DFT results

monoclinic Rb2NpCl2F4 (C2/m) / r2SCAN+rVV10 / electron density of states mass: 27 m_e / effective density of conduction states at 300 K: 3.5e+21 per cm³ / distance to the next conduction band of its spin: 0.13 eV / distance to the conduction bottom of the other spin: 0.68 eV / hole density of states mass: 24 m_e / effective density of valence states at 300 K: 3e+21 per cm³
cubic TiCoBeGa (F-43m) / r2SCAN / electron density of states mass: 5.1 m_e / effective density of conduction states at 300 K: 2.9e+20 per cm³ / distance to the next conduction band: 1.03 eV / hole mass: 1.1 m_e / hole density of states mass: 5.0 m_e / effective density of valence states at 300 K: 2.8e+20 per cm³
Rb2YF5 (Pnma) / r2SCAN / electron density of states mass: 0.52 m_e / effective density of conduction states at 300 K: 9.5e+18 per cm³ / distance to the next conduction band: 0.83 eV / hole mass: 16 m_e / hole density of states mass: 16 m_e / effective density of valence states at 300 K: 1.6e+21 per cm³
Sm3RuO7 (Amm2) / r2SCAN / electron density of states mass: 4.3 m_e / effective density of conduction states at 300 K: 2.3e+20 per cm³ / distance to the next conduction band of its spin: 0.00 eV / hole mass: 12 m_e / hole density of states mass: 9.5 m_e / effective density of valence states at 300 K: 7.4e+20 per cm³